Calculated properties

Within N12, the Mo2 Ti3(0001) surface [R-3m] (9.1 Å film) (remark: doubtful: it includes the strain energy of another functional's geometry) is found to have a γ_surf of 2.51 J/m². Within DFT-r2SCAN, sodium aurate [Cmcm] is found to have a mean atomic volume of 14.7 A^3/atom. A neutral Si antisite on the W site in C5 Si2 Ti2 W1 [R3m] (40-atom cell) was studied in DFT-PBEsol (remark: doubtful: the average over energy may be far from the value at the Fermi level itself, and can even change the other way), where its density of electronic states g(E) within roughly 0.4 eV on either side of the Fermi level equals 0.258 states/eV per atom. Y3PtZn3Si2 [P-62m] was studied in MS1 (remark: doubtful: it includes the strain energy of another functional's geometry), where its E_form equals -0.77 eV/atom. A neutral Pt vacancy defect in a sheet of Mn1 O8 Pt3 (36-atom cell) was studied in HISS (remark: not the ground state; doubtful: the run may have ended in a false, metastable or unconverged electronic or spin state), where its IP equals 9.03 eV. Within DFT-HSE06, a S-on-Se substitution (next to 4 La and 1 Se) in lanthanum diselenide [C2/m] (1 in 16) (remark: doubtful: it includes the strain energy of another functional's geometry) is found to have a ΔE_sub of -0.16 eV. Within vdW-DF3-opt2, As4 Be1 Cd1 Sn2 [I-42m] is found to have a computed ε(lowest unoccupied) − ε(highest occupied) of 0.000 eV. Within DFT (LDA), the Nb2 Ru1 Ta2(110) surface [I4/mmm] (9.0 Å film) (remark: doubtful: it includes the strain energy of another functional's geometry) is found to have a γ_surf of 2.78 J/m². Within v2-sregTM, Nb2 Pt6 Ta1 W3 [C2/m] is found to have a computed energy band gap of 0.00 eV. Within DFT (LDA), the Ni2 Pu2 Sn1(100) surface [P4/mbm] (10.5 Å film) (remark: not the ground state) is found to have an electron work function of 3.24 eV. Within HSE03, the Be1 Cd1 O2(110) surface [I-42d] (4.9 Å film) is found to have a computed E_g^dir of 3.146 eV. Within MACE-MPA-0 (machine-learned potential), Fe2 La1 Ni7 Y2 [C2] is found to have a mean atomic volume of 15.1 A^3/atom. Within SOGGA11, Ti4Cu2Al3Pt [Amm2] (remark: doubtful: it includes the strain energy of another functional's geometry) is found to have an E_form of -0.41 eV/atom. the Al1 Pt4 Sc2 Si1(010) surface [Amm2] (7.1 Å film) was studied in DFT-r2SCAN, where its γ_surf equals 1.86 J/m². Within DFT-HSE06, the (001) surface of Rh5Ni4 [I4/mmm] (5.5 Å film) is found to have a density of electronic states g(E) within roughly 0.2 eV on either side of the Fermi level of 0.401 states/eV per atom, a spin polarization ratio near the Fermi energy of -20.02 % and a highest spin moment of any atom of 1.329 μ_B. Mo3 S6 Se2 V1 [P3m1] was studied in r2SCAN+D3(BJ), where its unit-cell edge length a equals 3.203 Å and its c-axis length equals 24.81 Å.